With r2SCAN+SOC, we obtain for a neutral In vacancy (6-fold site) in a sheet of In3Se4 (28-atom cell) (remark: doubtful) an E$_{vac}$ − E$_{F}$ of 5.72 eV.